According to rev-vdW-DF2, the oxygen atom adsorbed on the Al/Co termination of CoAl(110) (weakest-bound of 3 O_ads per cell (4.4 nm⁻²), lowest-energy site, the rest coadsorbed) has an O vibrational frequency (lowest of three modes, frozen lattice) of 388 cm^-1, an O vib. freq. (fixed host, 2nd highest of 3 modes) of 462 cm^-1 and a largest of the three oxygen vibration frequencies in the rigid-lattice approximation of 581 cm^-1.
According to rev-vdW-DF2, the transition state for diffusion of O into the Al-terminated γ-TiAl(110) surface (indices of the four-atom cell, the most weakly bound atom of an adsorbed layer of 10.2 O atoms/nm² (7 per cell), with the others left on the surface, between its most stable site on the surface and that up to 2.15 Å deep) (remark: the saddle leads to a state with another adatom moved) has a lower frequency of the two O modes orthogonal to the reaction coordinate in a rigid host of 282 cm^-1 and a higher of the two O vibrational frequencies perpendicular to the path (host atoms fixed) of 505 cm^-1.
At the rev-vdW-DF2 level, the oxygen atom adsorbed on the (111) surface of palladium (weakest-bound of 3 O_ads per cell (5.0 nm⁻²), lowest-energy site, the rest coadsorbed) shows an O vibrational frequency (lowest of three modes, frozen lattice) of 369 cm^-1, an O vib. freq. (fixed host, 2nd highest of 3 modes) of 369 cm^-1 and a largest of the three oxygen vibration frequencies in the rigid-lattice approximation of 436 cm^-1.
At the r2SCAN level, an additional O atom in a-Ti42C17N41 (single cell, lowest-energy site, Ti neighbors at 1.98, 2.10, 2.13 and 2.14 Å) (remark: a most stable site has a host atom moved to another place, and a lower one may have been missed; a learned potential made the glass) shows an O vibrational frequency (frozen host, lowest of three modes) of 372 cm^-1, an intermediate of the three vibrational eigenfrequencies of the O atom in a static host of 394 cm^-1 and a highest of the three local vibrational mode (LVM) frequencies of O in the frozen host of 475 cm^-1.
According to rev-vdW-DF2, the saddle-point configuration for an inward O hop at the (Al,Rh)-terminated RhAl(110) surface (1.3 oxygen atoms nm⁻², on the path linking the energetically preferred shallow (≤ 2.15 Å) and deeper (2.15–4.3 Å) subsurface positions) has a lower frequency of the two O modes orthogonal to the reaction coordinate in a rigid host of 260 cm^-1 and a higher of the two O vibrational frequencies perpendicular to the path (host atoms fixed) of 769 cm^-1.